Simulation summary

HSE06+D3 gives orthorhombic As$_{4}$S$_{3}$ (Pnma, no. 62) a heat of formation of -0.1 eV/atom.
DD-r2SCANH with spin-orbit coupling gives Ga2SiTe (I-42d) a smallest vertical gap relative to the band gap E$_{g}$, both from DD-r2SCANH of 0.15 eV.
r2SCAN+rVV10 gives MgPo (F-43m) a heat of formation of -0.7 eV/atom.
r2SCAN+rVV10 predicts that a (101) slab of monoclinic BiInS$_{2}$ (P2$_{1}$/m, no. 11) has a vacuum work function of 4.8 eV.
r2SCAN+rVV10 gives orthorhombic MgPt$_{2}$Ge (Cmcm, no. 63) a magnetic moment per atom of 0.0 Bohr magnetons per atom.
r2SCAN predicts that Sr3Sn5O12 (Ia-3d) has a width of the transparency window above the lowest plasmon of 2.93 eV, a hyperbolic window width ΔE of 0.00 eV, a CIELAB chroma of 12, a lightness in CIE L*a*b* colour space of 28, an a* (redness/greenness) of -8 and a CIE b* of -8.
PBEsol, with independent particles gives orthorhombic YSc$_{2}$Rh (Pnma, no. 62) (gap: HSE06, wavelength: 365, period: 100, width: 30, height: 150) a refractive index n of the film at 365 nm of 2.47 and a film extinction coefficient at 365 nm of 2.78.
r2SCAN+rVV10 gives orthorhombic InSiAs (Imm2, no. 44) a shear modulus μ of 38 GPa and a Young's modulus of 95 GPa.
r2SCAN with the coupling to phonons gives monoclinic ScTi$_{4}$N$_{5}$ (C2/m, no. 12) (spin-orbit: if heavy) a r2SCAN electronic specific heat coefficient γ, including any spin-orbit correction of 13.38 mJ/(mol K²).
HSE06 gives monoclinic PtTeI$_{2}$ (P2$_{1}$/m, no. 11) a theoretical lowest direct bandgap of 0.92 eV.
r2SCAN gives orthorhombic Ba$_{2}$LaCu$_{3}$O$_{7}$ (Pmmm, no. 47) a shear modulus μ of 62.1 GPa and a Young's modulus of 160 GPa.
DD-r2SCANH with spin-orbit coupling predicts that monoclinic SnGe$_{2}$O$_{6}$ (C2/c, no. 15) has a theoretical band gap of 5.9 eV.